DFT results

At the r²SCAN level, Mg3Rh4Si [No. 166] shows an electrons per atom (filled shells, Rh 4d) of 8.7, a band centre from the Fermi level (filled shells, Rh 4d) of -2.31 eV, an electrons per atom (filled shells, Si 3p) of 2.9 and a band centre from the Fermi level (filled shells, Si 3p) of -4.20 eV.